First-principles data

We ran LAK on r2SCAN geometries on an O atom (bonded to 1 In and 2 Ga; 2.85 Å from the defect) at an O vacancy holding one H (charge +1; as H on metal; the missing O was bonded to 2 Ga and 1 Zn; nearest metals Ga at 1.8 Å, Ga at 1.9 Å, Zn at 2.6 Å, Zn at 3.0 Å and Zn at 3.2 Å) in amorphous InGaZnO4 of low density (5.24 g/cm³) (remark: such values missed their lab check; a learned potential made the glass) and found that its quadrupole coupling C_Q of ¹⁷O is 6.41 MHz.
When a Ge atom (in F3Ge; bonded to 3 F, and to O of the surface) of reacted GeF4 (split into F3GeHO (with OH from the slab, with no bond to the surface) and F (on Si)) on silanol-terminated SiO2 (α-cristobalite, (101) face) with 4.9 single ≡Si–OH sites per nm² (coverage = 0.61/nm2) is calculated with r2SCAN ΔSCF on r2SCAN+rVV10 geometries (remark: not checked against measurements; a 3p hole stands in for the 3d one; other products may be lower), the core-level Ge 3d5/2 binding-energy shift (relative to Ge bonded to 4 F in gaseous GeF4) is -1.84 eV, the initial-state part of the Ge 3d5/2 shift (relative to Ge bonded to 4 F in gaseous GeF4) is -0.94 eV and the final-state (screening) part of the Ge 3d5/2 shift (relative to Ge bonded to 4 F in gaseous GeF4) is -0.90 eV.